r²SCAN predicts that an O atom (bonded to 2 In and 1 Ga; 3.20 Å from the defect) at an O vacancy (charge +2; the missing O was bonded to 2 In, 1 Ga and 1 Zn; nearest metals Ga at 2.2 Å, In at 2.3 Å, In at 2.6 Å, Zn at 3.7 Å and Zn at 3.7 Å) in amorphous InGaZnO$_{4}$ with a low mass density of 5.53 g cm⁻³ (remark: such values missed their lab check; a learned potential made the glass; includes a lasting rearrangement of the glass) has a nuclear quadrupole coupling constant C_Q of ¹⁷O of 3.33 MHz and an electric field gradient asymmetry parameter of 0.18.